Relaxed structures from a DFT study of Ge on Al's site at the Al core of the 90° Shockley partial in AlSb (F-43m)

They can include metastable forms and reference structures, such as a clean host or a free molecule. Learned potentials proposed many of the starting structures, and made any amorphous part.

The defect in the dipole's cell (Al287GeSb288, charge +2, net moment 1 μB), relaxed in r2SCAN:
576
Lattice="21.3824 -21.4636 0.0156 23.9224 21.4636 -0.0279 0 0 17.4789" pbc="T T T"
Sb 22.247 -18.338 0.014
Al 24.742 -17.43 0.017
Sb 24.633 -14.755 0.011
Sb 17.073 -14.748 0.012
Al 19.601 -13.851 0.014
Al 27.117 -13.814 0.005
Sb 11.958 -11.181 0.023
Sb 19.563 -11.168 0.009
Sb 27.09 -11.152 0.002
Al 22.09 -10.28 0.007
Sb 22.127 -7.6 0.006
Sb 29.622 -7.614 0
Al 32.134 -6.753 0.022
Al 9.37 -6.682 0.017
Al 17.093 -6.707 0.002
Al 24.651 -6.7 0.003
Sb 32.195 -4.077 0.022
Sb 9.27 -4.001 0.018
Sb 17.23 -4.024 0.001
Sb 24.78 -4.019 0
Al 4.173 -3.123 0.016
Al 19.799 -3.135 -0.001
Sb 20.184 -0.473 -0.006
Al 1.232 0.455 0.027
Sb 23.037 3.128 -0.003
Sb 38.591 3.086 0.014
Sb 15.635 3.263 0.011
Al 25.576 4.043 -0.003
Al 41.116 4.036 -0.008
Al 18.159 4.069 0.008
Sb 33.327 6.648 0.036
Sb 18.193 6.725 0.008
Sb 25.691 6.716 0
Al 20.703 7.611 0.001
Al 28.229 7.601 0.007
Al 35.872 7.571 0.002
Sb 13.217 10.259 -0.013
Sb 20.725 10.277 0.006
Sb 28.267 10.282 0.002
Al 15.722 11.124 0.029
Al 23.231 11.184 -0.003
Al 30.8 11.171 0.016
Sb 23.189 13.86 -0.007
Sb 30.771 13.858 -0.002
Al 18.188 14.673 -0.008
Al 25.7 14.757 -0.009
Sb 25.583 17.433 -0.018
Al 20.552 18.314 -0.017
Sb 3.785 -0.457 0.097
Al 8.681 0.446 0.07
Al 33.305 3.944 0.09
Sb 15.695 13.781 0.075
Al 34.717 -3.28 0.216
Ge 15.059 0.686 0.323
Sb 35.251 -0.67 0.737
Al 12.675 0.666 1.411
Sb 37.897 -0.667 1.933
Sb 13.315 -3.911 2.012
Sb 11.957 3.183 2.04
Al 13.259 -6.622 2.115
Al 15.945 -3.077 2.141
Sb 31.339 -0.502 2.127
Al 26.475 0.468 2.107
Al 7.059 4.084 2.141
Al 9.467 7.641 2.119
Sb 18.492 -18.323 2.196
Al 21.004 -17.418 2.201
Sb 20.873 -14.745 2.196
Sb 28.363 -14.721 2.171
Al 15.756 -13.895 2.197
Al 23.385 -13.853 2.194
Sb 15.752 -11.191 2.189
Sb 23.343 -11.178 2.189
Sb 30.828 -11.175 2.167
Al 33.346 -10.355 2.183
Al 18.291 -10.285 2.197
Al 25.851 -10.274 2.19
Al 10.695 -10.244 2.211
Sb 33.338 -7.71 2.188
Sb 18.335 -7.593 2.201
Sb 25.88 -7.602 2.187
Sb 10.706 -7.528 2.198
Al 20.879 -6.709 2.193
Al 28.393 -6.721 2.181
Sb 5.493 -3.999 2.208
Sb 21.015 -4.026 2.198
Sb 28.491 -4.044 2.179
Al 38.262 -3.309 2.191
Al 31.003 -3.178 2.201
Al 8.016 -3.051 2.24
Al 23.56 -3.114 2.183
Sb 16.548 -0.428 2.232
Sb 23.913 -0.447 2.166
Al 19.064 0.473 2.191
Al 42.804 0.475 2.158
Sb 4.606 3.116 2.183
Sb 19.316 3.133 2.199
Sb 26.839 3.13 2.172
Al 37.185 3.891 2.196
Al 21.83 4.04 2.188
Al 29.42 4 2.181
Al 14.394 4.168 2.178
Sb 37.135 6.611 2.18
Sb 21.932 6.71 2.187
Sb 29.506 6.688 2.185
Sb 14.457 6.802 2.18
Al 16.972 7.616 2.195
Al 24.448 7.62 2.186
Al 32.063 7.56 2.231
Sb 16.978 10.267 2.209
Sb 24.486 10.296 2.185
Sb 32.092 10.268 2.2
Al 19.476 11.163 2.191
Al 27.008 11.194 2.185
Sb 19.434 13.829 2.19
Sb 26.981 13.875 2.18
Al 21.926 14.742 2.18
Al 29.506 14.781 2.185
Sb 21.806 17.415 2.169
Al 24.295 18.33 2.166
Sb 23.947 21.003 2.181
Al 35.833 -6.859 2.302
Al 5.104 0.463 2.251
Sb 34.536 3.034 2.325
Sb 35.796 -4.208 2.429
Sb 7.71 -0.376 2.402
Al 33.788 0.455 2.658
Sb 12.81 -0.421 3.915
Al 38.909 0.455 4.236
Sb 14.509 -7.528 4.335
Al 12.157 -3.027 4.253
Sb 27.587 -0.455 4.333
Sb 41.496 -0.462 4.278
Al 30.094 0.461 4.258
Sb 15.571 3.133 4.327
Al 41.11 4.028 4.345
Al 10.73 4.121 4.265
Sb 10.723 6.774 4.285
Al 20.551 18.334 4.346
Sb 22.261 -18.333 4.385
Al 24.758 -17.429 4.385
Sb 17.07 -14.757 4.377
Sb 24.63 -14.759 4.379
Al 19.598 -13.859 4.379
Al 27.125 -13.859 4.371
Sb 11.961 -11.19 4.388
Sb 19.566 -11.178 4.376
Sb 27.076 -11.194 4.37
Al 22.092 -10.287 4.374
Al 29.579 -10.323 4.357
Al 14.489 -10.242 4.364
Sb 29.574 -7.671 4.366
Sb 22.131 -7.609 4.372
Al 32.094 -6.893 4.373
Al 17.068 -6.656 4.373
Al 24.65 -6.703 4.37
Al 9.453 -6.556 4.387
Sb 32.089 -4.259 4.363
Sb 39.488 -4.104 4.405
Sb 17.166 -3.954 4.378
Sb 24.776 -4.027 4.366
Sb 9.483 -3.818 4.387
Al 4.154 -3.131 4.382
Al 19.764 -3.113 4.375
Al 27.299 -3.127 4.361
Sb 3.812 -0.456 4.394
Sb 20.135 -0.45 4.434
Al 1.274 0.465 4.366
Al 15.28 0.463 4.405
Al 22.704 0.461 4.379
Sb 23.045 3.126 4.371
Sb 30.666 3.093 4.393
Sb 38.566 3.113 4.362
Sb 8.243 3.253 4.354
Al 18.074 4.03 4.371
Al 25.587 4.038 4.36
Sb 33.323 6.638 4.443
Sb 18.177 6.696 4.377
Sb 25.705 6.718 4.365
Al 13.213 7.65 4.363
Al 20.687 7.593 4.37
Al 28.243 7.616 4.365
Al 35.874 7.559 4.374
Sb 13.21 10.293 4.371
Sb 20.718 10.262 4.37
Sb 28.293 10.306 4.365
Al 15.73 11.111 4.402
Al 23.222 11.176 4.37
Al 30.83 11.219 4.375
Sb 15.715 13.757 4.446
Sb 23.184 13.851 4.365
Sb 30.84 13.927 4.363
Al 18.189 14.692 4.385
Al 25.693 14.75 4.362
Sb 25.57 17.425 4.352
Al 33.292 3.932 4.511
Al 34.51 -3.306 4.606
Al 8.813 0.662 4.676
Sb 34.005 -0.684 5.144
Al 11.189 0.682 5.721
Sb 31.348 -0.674 6.31
Sb 11.915 3.174 6.427
Sb 15.771 -11.155 6.545
Sb 30.834 -11.181 6.539
Sb 18.343 -7.579 6.547
Al 13.257 -6.619 6.539
Sb 13.316 -3.905 6.525
Al 30.956 -3.305 6.537
Sb 37.903 -0.513 6.472
Al 26.447 0.483 6.538
Al 42.782 0.462 6.466
Al 14.393 4.07 6.501
Sb 14.438 6.726 6.532
Al 9.482 7.626 6.49
Al 24.444 7.605 6.55
Sb 26.974 13.859 6.544
Al 21.927 14.748 6.547
Al 29.498 14.759 6.543
Sb 21.809 17.426 6.534
Al 24.3 18.339 6.536
Sb 23.964 21.016 6.512
Sb 18.468 -18.334 6.56
Al 20.987 -17.43 6.567
Sb 20.862 -14.754 6.568
Sb 28.366 -14.711 6.571
Al 23.376 -13.864 6.565
Al 15.8 -13.845 6.561
Sb 23.332 -11.188 6.563
Al 18.307 -10.265 6.556
Al 25.84 -10.29 6.554
Al 33.341 -10.328 6.573
Al 10.697 -10.247 6.572
Sb 33.335 -7.68 6.583
Sb 25.861 -7.621 6.557
Sb 10.709 -7.531 6.567
Al 28.374 -6.76 6.554
Al 35.841 -6.85 6.639
Al 20.887 -6.705 6.555
Sb 28.441 -4.095 6.555
Sb 5.476 -4.026 6.556
Sb 21.019 -4.027 6.55
Al 38.224 -3.194 6.566
Al 7.992 -3.075 6.557
Al 15.923 -3.065 6.597
Al 23.564 -3.118 6.552
Sb 23.916 -0.452 6.56
Al 4.93 0.463 6.623
Al 18.851 0.461 6.613
Sb 4.609 3.132 6.561
Sb 19.273 3.114 6.557
Sb 26.818 3.143 6.554
Al 21.803 4.024 6.551
Al 29.383 4.032 6.552
Al 37.282 4.015 6.582
Al 7.072 4.098 6.564
Sb 21.923 6.698 6.554
Sb 29.493 6.713 6.559
Sb 37.194 6.7 6.557
Al 16.946 7.591 6.56
Al 32.045 7.593 6.598
Sb 16.97 10.248 6.585
Sb 24.483 10.283 6.552
Sb 32.086 10.291 6.568
Al 19.473 11.14 6.556
Al 27.006 11.179 6.55
Sb 19.445 13.803 6.555
Sb 35.809 -4.199 6.718
Sb 7.44 -0.444 6.682
Sb 16.235 -0.389 6.738
Sb 34.743 3.085 6.7
Al 35.474 0.499 7.023
Sb 11.268 -0.425 8.272
Al 11.828 -3.057 8.627
Al 39.156 0.445 8.604
Al 30.351 0.456 8.612
Al 10.747 4.121 8.62
Sb 24.636 -14.753 8.749
Al 27.121 -13.813 8.742
Sb 19.56 -11.161 8.749
Sb 27.092 -11.152 8.74
Al 14.497 -10.272 8.735
Al 22.089 -10.278 8.747
Al 29.604 -10.283 8.724
Sb 14.538 -7.575 8.706
Sb 22.124 -7.597 8.747
Sb 29.624 -7.617 8.738
Al 17.091 -6.698 8.742
Al 24.649 -6.7 8.743
Sb 39.48 -4.13 8.724
Sb 17.22 -4.016 8.74
Sb 24.776 -4.019 8.742
Al 19.788 -3.132 8.742
Al 27.306 -3.114 8.734
Sb 20.148 -0.468 8.739
Sb 27.753 -0.453 8.66
Sb 41.663 -0.469 8.687
Al 22.684 0.464 8.726
Sb 8.307 3.143 8.728
Sb 23.028 3.127 8.738
Sb 30.697 3.113 8.71
Sb 15.595 3.276 8.733
Al 25.569 4.043 8.737
Al 41.116 4.038 8.732
Al 18.118 4.076 8.739
Sb 18.193 6.73 8.745
Sb 25.691 6.717 8.741
Sb 10.718 6.767 8.676
Al 13.22 7.615 8.717
Al 20.701 7.614 8.739
Al 28.229 7.604 8.746
Al 35.872 7.573 8.742
Sb 13.217 10.261 8.727
Sb 20.726 10.28 8.745
Sb 28.271 10.286 8.742
Al 23.232 11.187 8.736
Sb 23.192 13.862 8.733
Sb 30.781 13.869 8.737
Al 18.188 14.674 8.731
Al 25.703 14.76 8.73
Sb 25.589 17.436 8.721
Al 20.551 18.314 8.722
Sb 22.253 -18.336 8.753
Al 24.749 -17.428 8.757
Sb 17.073 -14.746 8.751
Al 19.599 -13.845 8.753
Sb 11.958 -11.179 8.762
Al 32.136 -6.757 8.762
Al 9.383 -6.669 8.755
Sb 32.196 -4.08 8.761
Sb 9.295 -3.978 8.755
Al 4.18 -3.12 8.755
Sb 3.797 -0.453 8.834
Al 1.239 0.457 8.764
Al 8.723 0.48 8.822
Sb 38.591 3.086 8.753
Al 33.305 3.945 8.829
Sb 33.327 6.649 8.775
Al 15.722 11.125 8.769
Al 30.805 11.179 8.755
Sb 15.696 13.782 8.815
Al 34.717 -3.281 8.955
Al 15.129 0.68 8.983
Sb 35.251 -0.671 9.476
Al 12.656 0.684 10.271
Sb 37.896 -0.667 10.672
Sb 13.314 -3.92 10.768
Al 26.465 0.467 10.847
Sb 11.924 3.201 10.808
Sb 18.492 -18.322 10.934
Al 21.005 -17.417 10.938
Sb 20.874 -14.744 10.933
Sb 28.365 -14.715 10.912
Al 15.756 -13.892 10.936
Al 23.386 -13.853 10.932
Sb 15.751 -11.188 10.928
Sb 23.344 -11.178 10.927
Sb 30.83 -11.175 10.906
Al 33.349 -10.359 10.926
Al 18.289 -10.278 10.939
Al 25.852 -10.275 10.928
Sb 33.34 -7.713 10.929
Sb 18.328 -7.583 10.946
Sb 25.881 -7.603 10.925
Sb 10.704 -7.529 10.94
Al 20.875 -6.705 10.934
Al 28.394 -6.723 10.919
Al 13.257 -6.628 10.86
Sb 5.501 -3.994 10.946
Sb 21.005 -4.022 10.941
Sb 28.492 -4.046 10.917
Al 38.262 -3.309 10.931
Al 31.004 -3.179 10.939
Al 15.94 -3.097 10.901
Al 23.552 -3.114 10.924
Sb 31.341 -0.504 10.866
Sb 23.897 -0.446 10.907
Al 18.992 0.466 10.931
Al 42.802 0.476 10.893
Sb 4.609 3.118 10.923
Sb 19.287 3.127 10.926
Sb 26.836 3.129 10.91
Al 37.186 3.892 10.935
Al 21.808 4.035 10.923
Al 29.418 3.999 10.92
Al 7.06 4.092 10.889
Al 14.377 4.168 10.909
Sb 37.135 6.612 10.919
Sb 21.926 6.705 10.924
Sb 29.505 6.688 10.924
Sb 14.45 6.801 10.928
Al 9.472 7.641 10.858
Al 16.967 7.613 10.933
Al 24.443 7.618 10.924
Sb 16.976 10.265 10.949
Sb 24.485 10.295 10.924
Sb 32.09 10.268 10.94
Al 19.474 11.162 10.93
Al 27.008 11.195 10.924
Sb 19.434 13.828 10.93
Sb 26.984 13.877 10.919
Al 21.926 14.742 10.919
Al 29.509 14.785 10.924
Sb 21.806 17.414 10.907
Al 24.295 18.33 10.904
Sb 23.944 21.002 10.912
Al 10.693 -10.245 10.95
Al 35.834 -6.86 11.042
Al 8.026 -3.045 10.978
Sb 16.463 -0.453 11.012
Al 5.118 0.467 10.987
Al 32.062 7.56 10.97
Sb 7.736 -0.367 11.141
Sb 34.537 3.034 11.064
Sb 35.796 -4.209 11.169
Al 33.79 0.455 11.397
Sb 12.78 -0.44 12.739
Al 12.141 -3.048 13.008
Sb 41.497 -0.462 13.015
Al 30.095 0.461 12.994
Al 38.909 0.455 12.975
Al 10.716 4.141 13.028
Sb 10.718 6.788 13.035
Sb 22.259 -18.333 13.122
Al 24.757 -17.429 13.127
Sb 17.07 -14.758 13.115
Sb 24.63 -14.76 13.117
Al 19.599 -13.86 13.117
Al 27.124 -13.859 13.112
Sb 11.96 -11.191 13.127
Sb 19.566 -11.179 13.114
Sb 27.076 -11.195 13.11
Al 22.092 -10.288 13.113
Al 29.579 -10.324 13.096
Al 14.488 -10.244 13.105
Sb 29.574 -7.672 13.105
Sb 22.131 -7.609 13.11
Sb 14.507 -7.531 13.081
Al 32.095 -6.894 13.113
Al 17.064 -6.655 13.129
Al 24.651 -6.705 13.108
Al 9.448 -6.561 13.13
Sb 32.09 -4.259 13.102
Sb 39.488 -4.104 13.144
Sb 17.154 -3.95 13.146
Sb 24.777 -4.029 13.102
Sb 9.47 -3.825 13.134
Al 4.152 -3.131 13.119
Al 19.752 -3.111 13.121
Al 27.3 -3.128 13.099
Sb 3.802 -0.458 13.117
Sb 27.588 -0.456 13.067
Al 1.268 0.464 13.095
Al 22.681 0.463 13.117
Sb 15.558 3.132 13.064
Sb 23.038 3.125 13.102
Sb 30.666 3.092 13.13
Sb 38.566 3.113 13.1
Sb 8.233 3.258 13.103
Al 18.065 4.026 13.106
Al 25.582 4.036 13.095
Al 41.11 4.028 13.083
Sb 18.173 6.692 13.116
Sb 25.702 6.716 13.103
Al 13.215 7.642 13.115
Al 20.683 7.591 13.108
Al 28.241 7.613 13.104
Al 35.874 7.558 13.113
Sb 13.212 10.288 13.118
Sb 20.716 10.259 13.109
Sb 28.291 10.304 13.104
Al 15.73 11.109 13.143
Al 23.221 11.174 13.109
Al 30.828 11.216 13.115
Sb 23.182 13.849 13.103
Sb 30.836 13.924 13.103
Al 18.189 14.691 13.125
Al 25.691 14.749 13.1
Sb 25.569 17.424 13.09
Al 20.551 18.333 13.085
Sb 20.097 -0.444 13.174
Al 15.241 0.469 13.193
Al 33.293 3.931 13.249
Sb 33.323 6.637 13.181
Sb 15.715 13.756 13.186
Al 34.51 -3.306 13.345
Al 8.804 0.67 13.435
Sb 34.007 -0.684 13.883
Al 11.16 0.673 14.519
Sb 31.348 -0.673 15.048
Sb 37.905 -0.513 15.212
Al 42.783 0.461 15.204
Sb 11.904 3.171 15.176
Al 9.474 7.633 15.237
Sb 23.965 21.015 15.248
Sb 18.466 -18.335 15.299
Al 20.986 -17.432 15.305
Sb 20.862 -14.756 15.305
Sb 28.361 -14.713 15.313
Al 23.376 -13.865 15.304
Al 15.8 -13.848 15.301
Sb 15.772 -11.158 15.285
Sb 23.333 -11.19 15.301
Sb 30.831 -11.176 15.282
Al 10.695 -10.251 15.312
Al 18.309 -10.272 15.296
Al 25.84 -10.291 15.293
Al 33.34 -10.326 15.314
Sb 33.334 -7.678 15.323
Sb 18.348 -7.588 15.29
Sb 25.862 -7.622 15.295
Sb 10.703 -7.537 15.309
Al 28.375 -6.76 15.293
Al 20.89 -6.707 15.293
Al 13.253 -6.628 15.286
Sb 28.442 -4.095 15.293
Sb 5.465 -4.034 15.296
Sb 21.023 -4.028 15.286
Sb 13.297 -3.915 15.282
Al 30.957 -3.304 15.275
Al 38.224 -3.194 15.306
Al 7.974 -3.074 15.301
Al 23.568 -3.119 15.288
Sb 23.918 -0.453 15.286
Al 26.449 0.483 15.27
Sb 4.601 3.127 15.302
Sb 19.284 3.12 15.289
Sb 26.818 3.143 15.289
Al 14.388 4.04 15.25
Al 21.813 4.025 15.287
Al 29.383 4.031 15.289
Al 37.282 4.014 15.321
Al 7.063 4.094 15.316
Sb 14.442 6.703 15.285
Sb 21.923 6.699 15.292
Sb 29.492 6.711 15.297
Sb 37.194 6.699 15.296
Al 16.946 7.584 15.301
Al 24.444 7.604 15.289
Al 32.044 7.59 15.337
Sb 16.968 10.242 15.326
Sb 24.481 10.281 15.29
Sb 32.084 10.288 15.307
Al 19.472 11.136 15.296
Al 27.004 11.176 15.29
Sb 19.444 13.8 15.295
Sb 26.969 13.855 15.283
Al 21.926 14.746 15.286
Al 29.491 14.753 15.283
Sb 21.808 17.424 15.273
Al 24.299 18.338 15.274
Al 35.841 -6.849 15.379
Al 15.895 -3.064 15.371
Sb 7.395 -0.448 15.409
Al 4.901 0.454 15.353
Al 18.856 0.475 15.381
Sb 34.743 3.085 15.44
Sb 35.809 -4.198 15.457
Sb 16.222 -0.365 15.545
Al 35.475 0.499 15.762
Sb 11.18 -0.448 17.019
Al 39.159 0.445 17.344
Al 30.352 0.457 17.35
Sb 14.54 -7.581 17.447
Al 11.786 -3.06 17.366
Sb 27.755 -0.452 17.395
Sb 41.666 -0.468 17.428
Sb 30.696 3.113 17.448
Al 10.739 4.122 17.363
Sb 10.713 6.768 17.417
Al 14.498 -10.277 17.475
Al 29.6 -10.28 17.466
Sb 39.48 -4.13 17.463
Al 27.308 -3.114 17.472
Al 22.71 0.465 17.459
Sb 8.307 3.126 17.467
Al 13.216 7.613 17.456
